First-principles data

Formula, Space group, System, lab value, Method, Remark, Conduction-band effective mass [m₀]
chalcopyrite copper aluminum disulfide, I-42d, +6.75% shear strain between [100] and [001], "unstrained CuAlS2 (I-42d): electron mass 0.12 m_e (single crystal, exciton reflectivity analysis)", GGA-PBEsol, -, 0.20
I2 La2 Pb1, R-3m, -, -, vdW-DF3-opt1, doubtful: the gap is so narrow that the bands may be inverted, 0.31